{"formula": "monoclinic Hg2SO4", "sg": "#13", "case": "+2.4% (001) biaxial strain", "xc": "r2SCAN+D3(BJ)", "energy relative to the unstrained structure [meV per atom]": 4.004, "half-trace of the in-plane stress tensor (compression negative) [GPa]": 1.860}
{"formula": "stannite SnCdCu2Te4", "case": "+3% [100] uniaxial strain, lateral dimensions fixed", "xc": "SOGGA", "energy relative to the unstrained structure [meV per atom]": 5.267, "σ (uniaxial, tension positive) [GPa]": 1.976}
{"formula": "tetragonal CdRbCl2Br", "sg": "#123", "case": "+1% strain applied along the [001] axis", "xc": "CHGNet 0.3.0 (machine-learned potential)", "energy relative to the unstrained structure [meV per atom]": 0.292, "σ (uniaxial, tension positive) [GPa]": 0.279}
{"formula": "Bi2CN2O2", "sg": "P-3m1", "case": "+1.2% biaxial strain in the (10-10) plane", "xc": "BEEF-vdW", "energy relative to the unstrained structure [meV per atom]": 1.819, "half-trace of the in-plane stress tensor (compression negative) [GPa]": 1.606}
{"formula": "tetragonal Ag10TiHf", "sg": "#139", "case": "+0.5% strain applied along the [001] axis", "xc": "MACE-MPA-0 (machine-learned potential)", "energy relative to the unstrained structure [meV per atom]": 0.049, "σ (uniaxial, tension positive) [GPa]": 0.163}
{"formula": "Pb4SnS3Se2", "sg": "I4/mmm", "case": "+2% uniaxial strain along [110], other dimensions held", "xc": "r2SCAN", "energy relative to the unstrained structure [meV per atom]": 4.115, "σ (uniaxial, tension positive) [GPa]": 2.362}
{"formula": "orthorhombic antiperovskite Sr3SiO", "case": "-1.2% (001) biaxial strain", "xc": "MACE-MPA-0 (machine-learned potential)", "energy relative to the unstrained structure [meV per atom]": 2.267, "half-trace of the in-plane stress tensor (compression negative) [GPa]": -1.205}
{"formula": "PbCd2ZnSe4", "sg": "Cm", "case": "+1.6% biaxial strain in the (010) plane", "xc": "PBEsol", "energy relative to the unstrained structure [meV per atom]": 2.768, "half-trace of the in-plane stress tensor (compression negative) [GPa]": 1.063}